First-principles data

DFT (r2SCAN) gives Mo2Sr5N7 (#2) a bulk elastic modulus of 71 GPa.
DFT (r2SCAN) predicts that InTi4N (#12) has a bulk elastic modulus of 135 GPa.
DFT (r2SCAN) gives MnTmO3 (#62) a bulk elastic modulus of 180 GPa.
DFT (r2SCAN) gives Cu5ZrB2 (#71) a bulk elastic modulus of 187 GPa.
DFT (LDA) gives Mo a bulk elastic modulus of 294 GPa. In experiments on Mo (Im-3m), the bulk modulus is 273 GPa (bcc, 298 K).
DFT (r2SCAN) gives MoPrO4 (#15) a bulk elastic modulus of 136 GPa.
DFT (r2SCAN) gives Nb8ScGd7O32 (#5) a bulk elastic modulus of 147 GPa.
DFT (r2SCAN) gives Ni6YSi4 (#187) a bulk elastic modulus of 186 GPa.